First-principles data

## clean Mo(110), Zn atom (bonded to 2 C, and to 4 Mo of the surface) of intact adsorbed ZnMe2, coverage = 0.89/nm2
r2SCAN+rVV10 results
remark: at best metastable, as a reacted form is lower
shortest bond length Zn-C: 1.98 Å
longest bond length Zn-C: 1.99 Å
shortest bond length Zn-Mo (to the surface): 2.59 Å
longest bond length Zn-Mo (to the surface): 3.09 Å
height above the adsorbate-free surface's top heavy atom: 2.1 Å